CH₃CH* + O* → CH₂CH* + OH* step on the (111) surface of Ir | RPBE//rev-vdW-DF2 (remark: not checked against measurements) | energy change of the surface reaction, each species adsorbed on its own 0.03 eV
Si-I, complex formed by a N interstitial defect and a substitutional Sb atom (Nᵢ–Sb_Si), charge +1, spin 1/2, about Cs symmetry, nucleus: Si with 1 N at 1.77 Å and 3 Si at 2.33 to 2.44 Å, 3.04 Å from the atom with the most spin | DD-PBE0 on HSE06 geometries (remark: sensitive to the k-mesh) | spin-up minus spin-down electron count in the atom's Voronoi cell 0.017 electrons
the gas-phase dissociation Me2NNH2 → CH3N(CH2)NH2 + H, parent molecule: 1,1-dimethylhydrazine | CCSD(T)//ωB97X-D3(BJ) (remark: not checked against measurements) | energy required to break the bond at T = 0 K 3.96 eV
amorphous HfO2 with 6.7 OH per nm², reaction Ta(NMe2)5 → Ta(NMe2)4* + NMe2* (with one of the surface's OH pulled off it and onto the Ta, so that the unit has no bond to the surface; Ta(NMe2)5 = pentakis(dimethylamido)tantalum), 1.19 nm² cell, gas at 10 Pa | transition-state theory on ωB97M-V//r2SCAN+rVV10 (remark: r2SCAN+rVV10 missed its lab check on sticking probabilities; a lower, reacted state exists; one patch of a glass that a learned potential made; with estimated vibrations) | log10 k_fwd (k_fwd in s⁻¹, adsorbed reactant) at 250 °C 3.7
rock salt NiH, at the r2SCAN equilibrium geometry | LAK + Boltzmann transport with a constant relaxation time (remark: the same calculation in r2SCAN missed its lab check on Hall coefficients for a constant mean free path) | ordinary low-field Hall coefficient RH at 295 K (negative for electrons) -0.848 ×10⁻¹⁰ m³/C
Ba₅Sn₃ (space group #140), at the r2SCAN equilibrium geometry | DFT-r2SCAN (remark: its Fermi surface is small, so slight doping could change this greatly) | Sharvin conductance per unit area through the (001) plane 0.0212 ×10¹⁵ S/m² | Sharvin conductance per unit area through the (100) plane 0.0452 ×10¹⁵ S/m² | Sharvin conductance per unit area through the (110) plane 0.0468 ×10¹⁵ S/m² | Sharvin conductance per unit area through the (101) plane 0.0426 ×10¹⁵ S/m² | Sharvin conductance per unit area through the (111) plane 0.0450 ×10¹⁵ S/m²
Si₂₈B₆P₄O₇₅ glass (a borophosphosilicate with Si, B and P in the atomic proportions 14:3:2), reaction Si-O + H2O → Si-OH + H-O of one molecule with one Si-O bond, molecular precursor state at one 144° Si–O–Si bridge selected for a low transition state, bond to be broken 1.62 Å, 4 O on the attacked Si, 2 Si on the leaving O | r2SCAN+rVV10 (remark: the glass is a bond-switching model) | Bader charge on Si at the site of attack 3.27 e | net Bader charge on the departing O -1.63 e | q_Bader(O of the molecule) -1.26 e | Bader charge q(H) of the transferred atom 0.60 e
OH-terminated amorphous SiO₂ (4.1 OH nm⁻²), reaction O-[C4H12NSi]* + MoCl5 → O-MoCl4* + [C4H12NSi]Cl at a full inhibitor layer of bis(dimethylamino)dimethylsilane (bound by SiMe2(NMe2)2 + H* → SiC4H12N* + C2H7N; 2.1 per nm²), surface cell area 1.45 nm² | HSE06-D3(BJ)//r2SCAN+rVV10 (remark: not checked against measurements; its electronic state is in doubt; one patch of a glass that a learned potential made; the slab has a lower form) | adsorbed-product state energy with respect to the isolated reactants 0.21 eV | reaction energy to the fully separated products, referenced to the separated reactants 0.60 eV
zinc blende AlAs, H interstitial defect (Hᵢ), charge +1, defect conc. 1E20 cm-3, w/o free-carrier scattering | r2SCAN + T-matrix and Boltzmann transport (remark: this method missed its lab check on dopants that give free carriers; the defect's scattering is probably a little low; rough, as an atom is too loosely held to be harmonic) | mean phonon-defect scattering rate τ⁻¹ at a frequency of 0.5 THz 0.078 ns⁻¹ | mean phonon-defect scattering rate τ⁻¹ at a frequency of 1 THz 2.0 ns⁻¹ | mean phonon-defect scattering rate τ⁻¹ at a frequency of 1.5 THz 36 ns⁻¹ | mean phonon-defect scattering rate τ⁻¹ at a frequency of 2 THz 140 ns⁻¹ | mean phonon-defect scattering rate τ⁻¹ at a frequency of 3 THz 58 ns⁻¹ | mean phonon-defect scattering rate τ⁻¹ at a frequency of 4 THz 34 ns⁻¹
gaseous Zr(MeCp)2, name: bis(methylcyclopentadienyl)zirconium | ωB97M-V//ωB97X-D3(BJ) (remark: not checked against measurements) | vertical IP 5.09 eV | IP_ad 5.01 eV | vertical electron affinity (VEA) 0.16 eV | EA_adiab 0.25 eV | vertical detachment energy of the anion 0.20 eV
N_O in a-InGaZnO₄ (cooling rate 270 K/ps), Fermi level at the conduction band edge, reference states ½N₂ and ½O₂, oxygen site with original nearest neighbors Ga (1.82 Å) and In (2.13, 2.18 Å) | DFT-r2SCAN (remark: a learned potential made the glass; not checked against measurements, and a related check on crystals missed; a single hole may be bound too weakly; one site in one model) | defect formation energy E^f[X^q] for q = 0 4.46 eV
SiHOC(CH₃)(CHC(CH₃)(O)) on the (111) surface of nickel | rev-vdW-DF2 | Si–H bond length in the adsorbate 1.50 Å
pristine molybdenum (110) substrate, surface Mo atom (bonded to 10 Mo, and to F and N of the adsorbate; 0.1 Å above the adsorbate-free surface's top heavy atom) beside reacted NF3 (split into N (on Mo) and 3 × F (on Mo)), surface coverage 0.89 nm⁻² | r2SCAN on r2SCAN+rVV10 geometries (remark: other products may be lower) | initial-state Bader charge of Mo (no core hole) 0.37 e | q_Bader(Mo) with the core hole (hole charge included) -0.04 e
bixbyite In₂O₃ (space group #206), In vacancy defect (VIn), 6-fold O-coordinated In site, mean distance 2.19 Å, total magnetic moment 3 μB for q = +2 and 2 μB for q = +1 | DD-r2SCAN (remark: the same atoms are lower as another defect; the spin is unsure; the host also self-traps holes; such values missed their lab check) | vertical luminescence energy for valence-band hole capture, initial defect charge +1 0.08 eV | vertical photoionisation energy for hole release from charge state +2 2.31 eV
alpha-Al₂O₃, Cr interstitial defect (Crᵢ) | DFT-r2SCAN | Q_Bader(Cr), q = +2 1.19 e | Q_Bader(Cr), q = +1 0.67 e | Q_Bader(Cr), q = 0 0.12 e
amorphous In-Ga-Zn oxide (In:Ga:Zn = 2:1:2), O atom (bonded to 3 In and 1 Zn; 3.76 Å from the defect) at interstitial H (charge +1; as a hydroxyl; nearest metals In at 2.6 Å, In at 2.7 Å, Zn at 2.7 Å, Zn at 2.8 Å and Zn at 3.0 Å) | LAK on r2SCAN geometries (remark: such values missed their lab check; a learned potential made the glass) | nuclear quadrupole coupling constant C_Q of ¹⁷O -1.43 MHz
gaseous CBr⁻, triplet, anion of: bromomethylidyne radical | B2GP-PLYP-D3(BJ)//ωB97X-D3(BJ) (remark: the singlet is spin-contaminated, so the true gap is probably about twice this) | singlet–triplet splitting ΔEST (singlet minus triplet, no ZPE) 0.41 eV
clean (110)-oriented RuAl surface, N atom (bonded to 3 C and Al) of intact adsorbed AlH3(NMe3), surface coverage 1.00 nm⁻² | PBEsol ΔSCF on r2SCAN+rVV10 geometries (remark: not checked against measurements; partly dissociated, with a bond stretched by over 18%; the hole is probably overscreened in this small cell) | core-level N 1s binding-energy shift (relative to N bonded to 3 C and Al in gaseous AlH3(NMe3), after adding the adsorbate-free surface's work function) -0.78 eV
the gas-phase dissociation ClCO → CO + Cl | PBE0-D3(BJ)//ωB97X-D3(BJ) (remark: not checked against measurements) | energy required to break the bond at T = 0 K 0.68 eV
Ni(CH₃N(CH₃)CHCH(CH₃)O)/NiSi(111) (Ni/Si-terminated) | RPBE//rev-vdW-DF2 (remark: the same calculation in rev-vdW-DF2 missed its lab check) | formation energy referenced to solid Ni and gas-phase CH₄, H₂O, NH₃ and H₂ 4.67 eV
H-covered 4H-SiC(000-1) with bilayer steps, reaction SiH4(g) + H* → SiH3* + H2(g) (exchange with a surface group; the molecule's Si atom gives one of its own H atoms to the leaving group, and takes the surface's) at a surface Si atom at a step's edge, 2.62 nm² cell | transition-state theory on RPBE//r2SCAN+rVV10 (remark: not checked against measurements) | decadic logarithm of the rate per available site in 1/s, from the gas phase over the barrier, at 1 Torr and 1100 °C -3.1 | decadic logarithm of the rate per available site in 1/s, from the gas phase over the barrier, at 1 Torr and 1350 °C -1.6 | decadic logarithm of the rate per available site in 1/s, from the gas phase over the barrier, at 1 Torr and 1600 °C -0.6
H atom elimination from SnHCl₃ upon gas-phase electron capture to leave the SnCl₃⁻ anion | CCSD(T)//ωB97X-D3(BJ) (remark: not checked against measurements) | reaction threshold energy from thermochemistry at 0 K -1.14 eV
gas-phase reaction AlMe2(tBu) → AlHMe2 + Me2C=CH2 | r2SCAN-D4//PBE0-D3(BJ) (remark: the same calculation in ωB97M-V missed its lab check) | enthalpy of activation, ΔH‡, at T = 298 K for one step 106.7 kJ/mol
HfZrO₄ (space group #65), Ge replacing Hf (GeHf) | DD-RSH-CAM (remark: the carriers may be the host's own; a charge may not be stable) | upper limit of the stable charge-state range 2 e